(110)-oriented tetragonal Ni<sub>12</sub>P<sub>5</sub> surface, ISPIN = 1 / DFT (r2SCAN) / E<sub>vac</sub> − E<sub>F</sub>: 4.75 eV